DFT results

With SevenNet-l3i5 (machine-learned potential), we obtain for a neutral N vacancy in In4NPAs2 (P1) (32-atom cell, from the pure elements) a formation energy of 0.2 eV.
With PET-OMat-S (machine-learned potential), we obtain for corundum-type lutetium(III) sulfide a formation energy of -2.1 eV/atom.
Calculations on the (11-20) surface of MnZnTe2 (R3m) (8.7 Å film) with GGA-PBE (remark: not the ground state; doubtful: it includes the strain energy of another functional's geometry) yield a surface energy of 0.3 J/m2.
With GGA-PBE, we obtain for a 2D sheet of MoSeTe (P-3m1, no. 164) (layer count 2) an ionization energy of 4.2 eV.
With GGA-PBEsol, we obtain for the (11-20) surface of CeTiS2 (R-3m) (7.5 Å film) a density of states within about 0.2 eV of the Fermi level of 2.151 states/eV per atom.
Calculations on bismuth incorporated on the tin sublattice in a sheet of tin(IV) selenide (doped with 8.33% bismuth) with r²SCAN yield a work function of 6.2 eV.
With GGA-PBE, we obtain for the (001) surface of MnGe (P213) (4.8 Å film) a density of states within about 0.2 eV of the Fermi level of 0.769 states/eV per atom, a spin polarisation near the Fermi level of -14.49 % and a largest spin moment on one atom of 2.741 μB.
With PET-OMAD-S (machine-learned potential), we obtain for a (11-20)-oriented surface of IrCu (P-6m2, no. 187) (4.0 Å thick) a surface energy of 2.6 J/m2.
With r²SCAN, we obtain for silicon incorporated on the phosphorus sublattice (next to 1 Al and 3 Ga) in GaAl2P3 (P3m1, no. 156) (doped with 16.7% silicon) a theoretical gap between filled and empty levels of 0.000 eV.
Calculations on a (11-20)-oriented surface of GaAlPSb (R3m, no. 160) (8.3 Å thick) with r²SCAN yield an ionization energy of 5.3 eV.
With PET-OMat-S (machine-learned potential), we obtain for HfZr5N6 (C2/m, no. 12) a formation energy of -1.8 eV/atom.
Calculations on a (0 1 0)-oriented surface of HfTiN (Cmmm, no. 65) (3.8 Å thick) with GGA-PBE yield a density of states within about 0.2 eV of the Fermi level of 1.027 states/eV per atom.
Calculations on a (1 0 0)-oriented surface of zirconium germanate (C2/m, no. 12) (16.9 Å thick) with HSE06@PBE yield an electron affinity of 2.8 eV.
Calculations on a (0 0 1)-oriented surface of rock-salt cadmium sulphide (Fm-3m, no. 225) (5.4 Å thick) with GGA-PBE yield an electron affinity of 4.3 eV. As measured, CdS (P63mc) has an electron affinity of 4.5 eV.
With LDA, we obtain for a (0 1 0)-oriented surface of Pb2TiSnO6 (Amm2, no. 38) (16.0 Å thick) an electron affinity of 3.7 eV.
Calculations on Ti3CN2 (C2/m, no. 12) with r²SCAN yield a shortest distance between two atoms of 2.098 Å.
With GGA-PBEsol, we obtain for a (1 1 0)-oriented surface of zinc-blende cuprous chloride (F-43m, no. 216) (5.6 Å thick) an ionization energy of 5.4 eV.
With MACE-MPA-0+D3(BJ) (machine-learned potential), we obtain for a neutral oxygen monovacancy (4-fold site) in cadmium pyroantimonate (Fd-3m, no. 227) (44-atom cell, μi = μi(pure element)) a formation energy of 3.4 eV.
With vdW-DF-cx, we obtain for a 2D sheet of Ti2Sn3S10 (C2/m, no. 12) (layer count 2) an electron affinity of 5.7 eV.
Calculations on monoclinic silver(I) carbonate with GGA-PBE yield a mean electron effective mass of 0.76 m_e.
Calculations on C substituting for N (site 2 of 2) in BN (P-6m2) (1 in 18) with rev-vdW-DF2 yield a net spin moment of the cell of 0.999 μB and a largest spin moment on one atom of 0.277 μB.
Calculations on a 2D sheet of W2MoS3Se3 with r²SCAN (remark: doubtful) yield an electron affinity of 3.8 eV.
With GGA-PBEsol, we obtain for a (1 1 0)-oriented surface of Pb4SnSe5 (I4/mmm, no. 139) (9.1 Å thick) a theoretical band gap of 0.5 eV.
Calculations on neutral interstitial titanium in ZrTi3O8 (Pm, no. 6) (24-atom cell, μi = μi(pure element)) with MACE-MPA-0 (machine-learned potential) (remark: doubtful) yield a formation energy of 0.6 eV.
With r²SCAN+rVV10, we obtain for a (1 0 0)-oriented surface of RuCoNi (P21/m, no. 11) (8.7 Å thick) (remark: doubtful) a work function of 4.7 eV.
With GGA-PBE, we obtain for germanium incorporated on the silicon sublattice (site 1 of 2) in TiPtSi2 (Pmn21, no. 31) (doped with 6.25% germanium) a lattice constant a of 3.574 Å, a lattice constant b of 5.529 Å, a lattice constant c of 6.318 Å, a mean distance from the doped site to its 8 nearest neighbours of 2.629 Å and a change in volume per atom of 0.505 %.
With LDA, we obtain for neutral interstitial argon in germanium (Ia-3, no. 206) (supercell size: 32 atoms) a density of states within about 0.4 eV of the Fermi level of 0.244 states/eV per atom.
With GGA-PBE, we obtain for a (11-20)-oriented surface of ScTlS2 (P63/mmc, no. 194) (3.8 Å thick) an electron affinity of 3.2 eV.
With GGA-PBE, we obtain for the (001) surface of HfTi4N5 (Immm) (7.6 Å film) a work function of 3.0 eV.
Calculations on BaCuCoAs2 (I-4m2, no. 119) with PET-OMat-S (machine-learned potential) yield a bulk modulus of 58 GPa.
With LDA, we obtain for a 2D sheet of indium monosulfide an electron affinity of 4.7 eV.
With GGA-PBEsol, we obtain for a (1 0 0)-oriented surface of CuBiOTe (P4/nmm, no. 129) (6.0 Å thick) a work function of 3.6 eV.